| compound | symmetry | system | functional | remark | E_surf [J/m^2] |
|---|---|---|---|---|---|
| Mg4Ag5Zn(110) surface | P4/mmm | 9.2 Å thick layer | OFR2 | doubtful: it includes the strain energy of another functional's geometry | 0.95 |
| MgHg2S3(100) surface | Cmc2_1 | 18.4 Å thick layer | r2SCAN+rVV10+SOC | doubtful: it includes the strain energy of another functional's geometry | 0.34 |
| NiS2 | Pnnm | (100) surface, 4.5 Å film | r2SCAN+rVV10 | - | 0.93 |
| BaMnPF(100) surface | P4/nmm | 5.9 Å thick layer | DFT-r2SCAN | - | 0.84 |
| TiTa2NbC4(110) surface | P4mm | 11.0 Å thick layer | PET-OMAD-S (machine-learned potential) | - | 1.68 |
| HfNb2VC4(100) surface | I4/mmm | 8.9 Å thick layer | optPBE-vdW | doubtful: it includes the strain energy of another functional's geometry | 1.51 |
| Cr3Rh4(001) surface | C2/m | 11.6 Å thick layer | WC | doubtful: it includes the strain energy of another functional's geometry | 2.68 |
| NiTaO4 | I41md | (110) surface, 4.6 Å film | SOGGA | doubtful: it includes the strain energy of another functional's geometry | 0.97 |
| V2GaC(11-20) surface | R-3m | 8.7 Å thick layer | DFT-PBEsol | - | 2.81 |
| Zr5C4N(010) surface | Immm | 9.3 Å thick layer | DFT-HSE06 | doubtful: it includes the strain energy of another functional's geometry | 1.71 |
| Mg2HgSe3(010) surface | Cc | 6.4 Å thick layer | DFT (LDA) | doubtful: it includes the strain energy of another functional's geometry | 0.46 |
| In3BAs2Sb2(010) surface | Cm | 10.5 Å thick layer | DFT-r2SCAN | - | 0.44 |
| ScMn2Al5(100) surface | I4/mmm | 3.9 Å thick layer | DFT-r2SCAN | - | 1.57 |
| BaLaNiRuO6(100) surface | I-4 | 11.1 Å thick layer | DFT-HSE06 | - | 1.06 |
| AuAg3(010) surface | Cmcm | 9.9 Å thick layer | DFT-PBEsol | - | 1.01 |
| Sr3In4Ga2(010) surface | C2/m | 7.3 Å thick layer | DFT-HSE06 | doubtful: it includes the strain energy of another functional's geometry | 0.71 |
| YTi2Co3 | P4/mmm | (110) surface, 4.2 Å film | DFT-PBEsol | - | 1.61 |
| SrZnBiH | P3m1 | (11-20) surface, 11.2 Å film | r2SCAN+D4 | - | 0.66 |
| Cu2SnS2Se | Cmc21 | (110) surface, 17.3 Å film | DFT-r2SCAN | - | 0.45 |
| LiSbS | P21/m | (010) surface, 10.9 Å film | PET-OMAD-S (machine-learned potential) | doubtful: the cells may differ in a second way, such as a distortion that only some of them made, so their differences needn't come from the stated change | 0.43 |
| Ta3WRu2(001) surface | Imma | 13.4 Å thick layer | DFT-PBEsol | - | 3.02 |
| MgHgS2(010) surface | Pna2_1 | 8.1 Å thick layer | DFT-PBEsol | - | 0.37 |
| InGaO2 | R-3m | (11-20) surface, 9.0 Å film | DFT-PBEsol | - | 1.25 |
| BaSr4O5(010) surface | C2/m | 3.7 Å thick layer | HISS | doubtful: it includes the strain energy of another functional's geometry | 0.89 |
| In3NP2(010) surface | Imm2 | 11.9 Å thick layer | DFT (LDA) | doubtful: it includes the strain energy of another functional's geometry | 0.81 |
| trinickel silicide(100) surface | I4/mmm | 7.0 Å thick layer | DFT-HSE06 | doubtful: it includes the strain energy of another functional's geometry | 2.12 |
| Cs2PdTeO6(11-20) surface | P-3m1 | 6.4 Å thick layer | DFT-PBEsol | - | 0.23 |
| Sc4Co2Au(0001) surface | R-3m | 21.3 Å thick layer | DFT (LDA) | doubtful: it includes the strain energy of another functional's geometry | 1.40 |
| AuAgCuIn(11-20) surface | P3m1 | 7.5 Å thick layer | SevenNet-0 (machine-learned potential) | - | 0.46 |
| Mg6Pd5Sn(010) surface | Immm | 10.0 Å thick layer | optPBE-vdW | doubtful: it includes the strain energy of another functional's geometry | 1.09 |
| NbRh5In4 | P4/mmm | (101) surface, 11.9 Å film | DFT-PBEsol | - | 1.94 |
| NbRuNiAl(110) surface | F-43m | 10.7 Å thick layer | HISS | doubtful: it includes the strain energy of another functional's geometry | 2.15 |